Computed values

formula, space group, functional, B_0 [GPa]
VWN2, P-3m1, DFT-LDA, 401
Pt3RuSiGe3, Pm, PET-OMat-S (machine-learned potential), 160